Calculated properties

Ca2CuSbO4 [P4/mmm], at 15 GPa by PBE => density of states within about 0.2 eV of the Fermi energy 0.183 states/eV per atom
Ru3Ir [P-6m2] by PBE => density of states within about 0.2 eV of the Fermi energy 0.799 states/eV per atom, average electron speed at the Fermi level 5.827 10⁵ m/s
rhombohedral Cd₄CoSe₅ [R3m, rhombohedral], 2 GPa by PBEsol => density of states within about 0.2 eV of the Fermi energy 0.387 states/eV per atom, spin polarization near EF -44.02 %, largest local spin magnetic moment μ_spin 1.910 μB
monoclinic PdNiSn₂ [P2₁/m, monoclinic] by PBE => density of states within about 0.2 eV of the Fermi energy 0.366 states/eV per atom
orthorhombic ordered CoP₀.₅As₀.₅ [Pmc2₁, orthorhombic], -2.4% (001) biaxial strain by PBEsol => density of states within about 0.2 eV of the Fermi energy 0.474 states/eV per atom, average in-plane stress (σxx + σyy)/2 (tensile > 0) -7.772 GPa
WTiSSe3 [P3m1], +3% biaxial strain in the (0001) plane by LDA => density of states within about 0.2 eV of the Fermi energy 0.236 states/eV per atom, strain energy per atom 22.92 meV per atom, average in-plane stress (σxx + σyy)/2 (tensile > 0) 6.013 GPa
hexagonal MoReS₂Se₂ [P6̄m2, hexagonal], +1.5% biaxial strain parallel to (0001), zero out-of-plane strain by r²SCAN+rVV10 => density of states within about 0.2 eV of the Fermi energy 0.591 states/eV per atom
cubic Al₂Mn [Fm3̄m, cubic] by PBEsol => density of states within about 0.2 eV of the Fermi energy 0.790 states/eV per atom, average electron speed at the Fermi level 4.406 10⁵ m/s, spin polarization near EF -36.49 %, isotropic shear modulus μ (Hill approximation) 30.09 GPa, Hill-averaged Young's modulus 80.49 GPa, single-crystal elastic constant C11 116.3 GPa